DFT results

According to rev-vdW-DF2, solid Al2(C5H8N3)2(Me)4 (C5H8N3 has SMILES C1CN2CC[N-]C2=N1) (molecular crystal, space group P-1, 2 formula units per primitive cell, an ordered model of a disordered crystal) has an average length of the Al–N bonds of 1.926 Å, an average length of the Al–C bonds of 1.989 Å, a shortest intermolecular d(C···H) of 2.51 Å, a shortest intermolecular d(N···H) of 2.57 Å, an intermolecular d_min(H···H) of 2.17 Å and a shortest intermolecular d(Al···C) of 4.09 Å.